Calculated properties

We ran RPBE//rev-vdW-DF2 on the reaction Mo(N(CH3)2)4* → Mo(N(CH3)2)3* + N(CH3)2* on Mo(110) precovered with 4.6 O per nm² (1.75 nm² cell) (remark: the barrier may be too high, as the path starts above the reactants' lowest state; the saddle has no imaginary mode on a rigid slab) and found that its Ea from the adsorbed reactant is 0.45 eV, its transition-state energy relative to the gas-phase reactant is 0.38 eV and its coverage-induced shift of the transition-state energy from its clean-surface value, both relative to the gas phase is 0.90 eV.
When the reaction Ru(CH2CHCH2)(CH2CCH2)(cod)* → Ru(CH2CHCH2)(cod)* + CH2CCH2* on Ru(0001) (cod: 1,5-cyclooctadiene) is calculated with r2SCAN+rVV10//rev-vdW-DF2 (remark: the same calculation in rev-vdW-DF2 missed its lab check; a bond is so stretched that an adsorbate may be little more than its pieces; the barrier may be far too high, as the path may not begin at the reactant's lowest pose), the Ea from the adsorbed reactant is 0.52 eV.